The initial uptake of tetrakis(dimethylamido)titanium with no inhibitor on uncovered Ru(0001) vs. NH$_2$/NH-terminated amorphous Si$_3$N$_4$ (4.3 and 4.3 per nm² respectively) (under 10 Pa of precursor) was studied in transition-state theory on r2SCAN+rVV10 (no better than guessing on published processes) (remark: this method missed its lab check on sticking probabilities; first steps on ideal surfaces, not a film's selectivity; one patch of a glass that a learned potential made; the slab has a lower form; this approach missed its lab check on selectivity; uptake on Ru(0001) may be too high), where its log10 of the uptake rate ratio of Ru(0001) to Si$_3$N$_4$ at 150 °C equals 3.3, its log10 of the uptake rate ratio of Ru(0001) to Si$_3$N$_4$ at 250 °C equals 4.2 and its log10 of the uptake rate ratio of Ru(0001) to Si$_3$N$_4$ at 350 °C equals 4.8.